Calculated properties

Compound & Symmetry & Method & Calculated band gap [eV] \\
\hline
CsNa2Sb & Pmmn & hybrid DFT (HSE06) & 1.01 \\
SrTiGeO5 & P21/c & hybrid DFT (HSE06) & 4.59 \\